Computed values

HISS gives Ru5Ge in P2/m, #10 a N(E) within ~0.2 eV of E_F of 0.665 states/eV per atom.
MS2 predicts that FeIr2Al3 in P4/mmm, #123 has a N(E) within ~0.2 eV of E_F of 0.246 states/eV per atom and a maximum site-projected spin moment of 0.000 Bohr magnetons.
mTASK gives CSi3 in R3m a N(E) within ~0.2 eV of E_F of 0.102 states/eV per atom.
HSE06 gives Ba2Zn4Al2SiGe in Amm2, #38 a N(E) within ~0.2 eV of E_F of 0.288 states/eV per atom.
HSE06+D3(BJ) predicts that tantalum disulphide in R-3m, #166 (under +4.5% shear between [11-20] and [1-100]) (remark: doubtful: the k-mesh, or the interpolation on it, may be too coarse) has a N(E) within ~0.2 eV of E_F of 0.393 states/eV per atom.
r2SCAN predicts that Ca2CuO3 in Immm (on the lattice of Sr2CuO3) has a N(E) within ~0.2 eV of E_F of 0.127 states/eV per atom.
PBEsol predicts that Mg2YCo2 in I4/mmm has a N(E) within ~0.2 eV of E_F of 1.072 states/eV per atom, a spin polarization P close to the Fermi level of -48.59 %, a Voigt–Reuss–Hill shear modulus of 28.40 GPa, a polycrystalline Young's modulus (Hill) of 75.72 GPa, a C11 of 109.3 GPa and a C12 of 57.03 GPa.
HSE06 predicts that CaLaAu4 in Imm2, #44 has a N(E) within ~0.2 eV of E_F of 0.498 states/eV per atom.